DFT results

Q: What does scalar-relativistic r2SCAN give for the S + Ag system (two neutral atoms in free space) (lowest unrestricted SCF solution located)?
A: The S² expectation value at an internuclear distance of 2 Å is 0.76 and the S² expectation value at an internuclear distance of 2.2 Å is 0.76.

Task: estimate the ωB97M-V//r2SCAN+rVV10 result for the reaction EtOH → OEt* + H* (by O-H scission, opening one of the surface's Si-O bonds; EtOH = ethanol) on methyl-functionalized amorphous SiO2 (model of SiOCH) with 2.8 Si-CH3/nm² and 1.4 OH/nm² (supercell area of 1.45 nm²) (remark: not checked against measurements; one patch of a glass that a learned potential made; the slab may have a lower form).
Answer: reaction energy to the adsorbed products, relative to the separated reactants -0.86 eV

Task: estimate the rev-vdW-DF2 result for CH3C(CH2)NH2 on the (0001) surface of cobalt (remark: this method missed its lab check).
Answer: E_ads (negative if bound) -1.53 eV and formation energy relative to CH4(g), NH3(g) and H2(g) 1.71 eV

Task: estimate the harmonic transition-state theory on optB88-vdW//rev-vdW-DF2 result for the reaction Ru(dmbd)(CO)2* → Ru(CO)2* + dmbd* on Ru/Si-terminated CsCl-type RuSi(110) (dmbd: 2,3-dimethylbutadiene) (remark: the same calculation in rev-vdW-DF2 missed its lab check on barriers; the saddle has no imaginary mode on a rigid slab).
Answer: log10 k_fwd (s⁻¹) at 200 °C 2.1, log10 k_fwd (s⁻¹) at 300 °C 4.0, log10 k_fwd (s⁻¹) at 400 °C 5.3 and log10 of the reverse reaction rate per site in s⁻¹ at unit coverages and 300 °C 5.3

Q: What does HSE06 ΔSCF on r2SCAN geometries give for an O atom (of a hydroxyl; neighbours Zn at 1.99 Å (which has 4 O), Zn at 2.07 Å (4 O), Zn at 2.08 Å (5 O); H at 0.988 Å; 0.99 Å from the defect) at interstitial H (charge -1; as a hydroxyl; nearest metals Zn at 2.3 Å, Zn at 2.6 Å, Zn at 2.6 Å, In at 2.7 Å and Zn at 2.9 Å) in InGaZnO4 quenched into the amorphous state at 3 K ps⁻¹ (remark: a learned potential made the glass; metals trap two of the electrons, and in HSE06 such forms are almost never as stable as charge +1; includes a lasting rearrangement of the glass; without the cell's charged background, about 0.2 eV higher per unit of positive charge)?
A: The O 1s XPS binding energy shift vs. the mean over O atoms in the defect-free film is 1.74 eV.

Q: What does r2SCAN give for a Se-for-O substitution (Se_O) in baddeleyite-type hafnium(IV) oxide (3-fold Hf-coordinated O site, mean distance 2.08 Å, total magnetic moment 0 μB for q = 0 and 1 μB for q = -1) (remark: one charge would lose its carrier to a band; the host also self-traps holes; such values missed their lab check)?
A: The emission FWHM at 0 K for hole capture in charge state -1 is 0.48 eV.

Task: estimate the r2SCAN-D4//ωB97X-D3(BJ) result for the process C6F14(g) + e⁻ → CF3CFCF2CF2CF2CF3⁺(g, rearranged) + F(g) + 2e⁻ (parent molecule: perfluorohexane).
Answer: thermochemical onset at 0 K 14.14 eV

Task: estimate the CCSD(T)//PBE0-D3(BJ) result for the gas-phase reaction Si(nPr)Cl3 + HF → Si(nPr)FCl2 + HCl.
Answer: molar enthalpy of reaction, Δ_rH_m, at 298 K -50.3 kJ mol⁻¹

Q: What does harmonic transition-state theory on rev-vdW-DF2 give for the reaction Ni(CH3CH(CH3)NC(CH3)NC(CH3)CH3)(iPr-amd)* → Ni(iPr-amd)* + CH3CH(CH3)NC(CH3)NC(CH3)CH3* on Al/Ni-terminated NiAl(110) (iPr-amd: N,N'-diisopropylacetamidinate) (remark: this method missed its lab check on barriers)?
A: The log10 k_fwd (s⁻¹) at 200 °C is 4.7, the log10 k_fwd (s⁻¹) at 300 °C is 6.4, the log10 k_fwd (s⁻¹) at 400 °C is 7.6 and the log10 of the reverse reaction rate per site in s⁻¹ at unit coverages and 300 °C is 2.8.

Task: estimate the scalar-relativistic r2SCAN result for the O + S system (two neutral atoms in free space) (lowest unrestricted SCF solution located).
Answer: N↑ − N↓ at 0.8 Å separation 2, N↑ − N↓ at 0.9 Å separation 2, N↑ − N↓ at 1 Å separation 2, N↑ − N↓ at 1.1 Å separation 2, N↑ − N↓ at 1.2 Å separation 2 and N↑ − N↓ at 1.3 Å separation 2

Task: estimate the harmonic transition-state theory on RPBE//rev-vdW-DF2 result for the reaction SiClI3* → SiClI2* + I* on Ni-terminated δ-Ni2Si(100) (axes b < a < c) (remark: the saddle has no imaginary mode on a rigid slab; the barrier may be too low, as DFT didn't follow the whole path; the saddle is mainly another motion than the bond's breaking).
Answer: log10 k_fwd (s⁻¹) at 200 °C 12.0, log10 k_fwd (s⁻¹) at 300 °C 12.1, log10 k_fwd (s⁻¹) at 400 °C 12.2 and log10 of the reaction probability per incident gas molecule at 300 °C -1.1

Q: What does rev-vdW-DF2 on r2SCAN+rVV10 geometries give for Cl/graphene (single atom, free-standing sheet, C₆-ring vacancy with its 6 edge atoms replaced by N) (atom at the site where it lands)?
A: The net magnetic moment is 1 μ_B.